third transition state in the aqueous cleavage of the Si-O bond of SiF3-OAs(OH)2 (a cluster model of arsenic-doped oxide) by OH⁻, 3 further explicit waters, etchant at 1 mol/L, associative path; at this point: 3 H transfers by B3LYP-D4/C-PCM → Si–O_LG distance (LG: leaving group) 1.821 Å, imaginary frequency (absolute value) 666 1/cm
second intermediate in the aqueous cleavage of the Si-O bond of Si-OH at a corner of the cube Si8O12, whose other corners bear H (a cluster model of SiO2) by HF with H3O⁺, 3 further explicit waters, etchant at 1 mol/L, its parts already together, associative path; at this point: adduct by B3LYP-D4/C-PCM → Si–O_LG distance (LG: leaving group) 1.798 Å, d(Si–F) of the new bond 1.786 Å, bond angle between the newly attached and departing groups 178 deg
water-solvated Si(OSiH3)2F-OSiH3, before any attack on the bond shown by the dash by B3LYP-D4/C-PCM → Si–O_LG distance (LG: leaving group) 1.605 Å
second transition state in the aqueous cleavage of the Si-O bond of Si(NHSiH3)(OSiH3)(OH)-OSiH3 (a cluster model of silicon oxynitride) by HF with H3O⁺, 3 further explicit waters, etchant at 1 mol/L, its parts already together, associative path; at this point: Si-O breaks and H transfer by B3LYP-D4/C-PCM → Si–O_LG distance (LG: leaving group) 2.324 Å, imaginary frequency (absolute value) 136 1/cm
gas-phase formation of SiCl3OCH(CH3)2 and HCl from SiCl4 and CH3CH(CH3)OH by protonolysis by ωB97X-D3(BJ) → new Si–O bond length in the first product 1.61 Å, MBO of the newly formed Si–O bond in product 1 1.30, partial atomic charge (Hirshfeld) on Si in product 1 0.40 e, H-Cl bond length in the second product (bond formed by the reaction) 1.28 Å, second-product Mayer bond order for the newly created H–Cl bond 0.99
the second transition state in the aqueous cleavage of the Si-O bond of Si(OH)3-OSi(OH)F2 (a cluster model of SiO2) by water (helped by H3PO4), 3 further explicit waters, etchant at 1 mol/L, associative path; at this point: H transfer by B3LYP-D4/C-PCM → Si–O_LG distance (LG: leaving group) 1.771 Å, imaginary frequency (absolute value) 605 1/cm
the intermediate in the aqueous cleavage of the Si-O bond of Si(OH)2F-OSi(OH)3 (a cluster model of SiO2) by OH⁻, 6 further explicit waters, etchant at 1 mol/L, associative path; at this point: adduct by B3LYP-D4/C-PCM → Si–O_LG distance (LG: leaving group) 1.707 Å
TS1 (Si(OH)3-OSi(OH)3 + HF, Si–O cleavage, SiO2 cluster model, aq.), 3 further explicit waters, etchant at 1 mol/L, associative path; at this point: Si-F forms by B3LYP-D4/C-PCM → Si–O_LG distance (LG: leaving group) 1.638 Å, imaginary frequency (absolute value) 195 1/cm, Si···F distance for the bond being formed 2.225 Å, angle θ between the incipient bond and the bond to the leaving group (LG) 86 deg
gas-phase reaction Si(OCH3)3(CH2CH2CH3) + HOSiH2OSiH2OH → Si(OCH3)2(CH2CH2CH3)(OSiH2OSiH2OH) + CH3OH, second reactant: a molecular model of a pair of neighbouring silanols; surface modeled: silica by ωB97X-D3(BJ) → distance between the Si and O atoms of the reacting bond in the first reactant 1.64 Å, Mayer bond order (MBO) of the reactive Si–O bond in the first reactant 1.21, Hirshfeld atomic charge on silicon in reactant 1 0.51 e, length of the reacting H–O bond in the second reactant 0.97 Å, Mayer bond order of the reacting H-O bond in the second reactant 0.93
first intermediate in the aqueous cleavage of the Si-O bond of Si(NH2)(OH)2-OSiH3 (a cluster model of silicon oxynitride) by HF, 3 further explicit waters, etchant at 1 mol/L, associative path; at this point: adduct by B3LYP-D4/C-PCM → Si–O_LG distance (LG: leaving group) 1.658 Å, d(Si–F) of the new bond 1.714 Å, bond angle between the newly attached and departing groups 93 deg
second transition state in the aqueous cleavage of the Si-O bond of Si(OSiH3)2(CH3)-OSiH3 (a cluster model of a low-k organosilicate) by NH2O⁻, 3 further explicit waters, etchant at 1 mol/L, associative path; at this point: Si-O breaks by B3LYP-D4/C-PCM → Si–O_LG distance (LG: leaving group) 2.389 Å, imaginary frequency (absolute value) 144 1/cm
first intermediate in the aqueous cleavage of the Si-O bond of SiF3-OSi(OH)3 (a cluster model of SiO2) by water (helped by ethylenediamine), 3 further explicit waters, etchant at 1 mol/L, associative path; at this point: adduct by B3LYP-D4/C-PCM → Si–O_LG distance (LG: leaving group) 1.623 Å
the fourth transition state in the aqueous cleavage of the Si-O bond of Si(OH)2F-OSiH3 (a cluster model of SiO2) by water (helped by H3PO4), 3 further explicit waters, etchant at 1 mol/L, associative path; at this point: Si-O breaks by B3LYP-D4/C-PCM → Si–O_LG distance (LG: leaving group) 2.317 Å, imaginary frequency (absolute value) 110 1/cm
second intermediate in the aqueous cleavage of the Si-O bond of Si(OSiH3)2(OH)-OSiH3 (a cluster model of SiO2) by water (helped by ethylenediamine), 3 further explicit waters, etchant at 1 mol/L, associative path; at this point: adduct by B3LYP-D4/C-PCM → Si–O_LG distance (LG: leaving group) 1.773 Å
first intermediate in the aqueous cleavage of the Si-O bond of SiF3-OSi(OH)3 (a cluster model of SiO2) by water (helped by H2PO4⁻), 3 further explicit waters, etchant at 1 mol/L, associative path; at this point: adduct by B3LYP-D4/C-PCM → Si–O_LG distance (LG: leaving group) 1.629 Å
second intermediate in the aqueous cleavage of the Si-O bond of Si(OSi(OH)3)(OH)2-OSi(OH)3 (a cluster model of SiO2) by HF, 3 further explicit waters, etchant at 1 mol/L, associative path; at this point: adduct by B3LYP-D4/C-PCM → Si–O_LG distance (LG: leaving group) 1.962 Å, d(Si–F) of the new bond 1.685 Å, bond angle between the newly attached and departing groups 175 deg